Compound  Case  Functional  Remark  Result
amorphous Al$_2$O$_3$–SiO$_2$–ZrO$_2$ (57.5 mol% Al$_2$O$_3$, 25.2 mol% SiO$_2$, 17.3 mol% ZrO$_2$)  -  r²SCAN+rVV10  a learned potential made the glass  c$_v$ (harmonic, 100 K) 0.219 kJ/(kg K); c$_v$ (harmonic, 150 K) 0.372 kJ/(kg K); c$_v$ (harmonic, 200 K) 0.506 kJ/(kg K); c$_v$ (harmonic, 250 K) 0.617 kJ/(kg K); c$_v$ (harmonic, 300 K) 0.704 kJ/(kg K); c$_v$ (harmonic, 400 K) 0.827 kJ/(kg K)
amorphous Zr$_{76}$N$_{24}$  -  r²SCAN  a learned potential made the glass  mass density ρ$_m$ 6.411 g/cm^3; mean coordination number ⟨r⟩ 10.92; average distance between bonded atoms 2.979 Å; E$_{form}$ -0.740 eV/atom
amorphous Co$_{79}$B$_{16}$Si$_5$  -  r²SCAN  a learned potential made the glass  c$_v$ (harmonic, 100 K) 0.230 kJ/(kg K); c$_v$ (harmonic, 150 K) 0.324 kJ/(kg K); c$_v$ (harmonic, 200 K) 0.379 kJ/(kg K); c$_v$ (harmonic, 250 K) 0.414 kJ/(kg K); c$_v$ (harmonic, 300 K) 0.436 kJ/(kg K); c$_v$ (harmonic, 400 K) 0.462 kJ/(kg K)
amorphous ZrSiO4  interstitial N, mean over sites  HSE06  this method failed its lab check; a learned potential made the glass  triple acceptor level (−2/−3) above E$_v$ 3.11 eV; triple acceptor level (−2/−3) below E$_c$ 2.46 eV; transition level (+1/−1) above E$_v$ 2.68 eV; transition level (+1/−1) below E$_c$ 2.89 eV; transition level (−1/−3) above E$_v$ 3.54 eV; transition level (−1/−3) below E$_c$ 2.03 eV